compound  symmetry  theory  remark  highest zone-center phonon [cm-1]
RbLiCu2Br4  I222  HSE06  without LO-TO splitting  301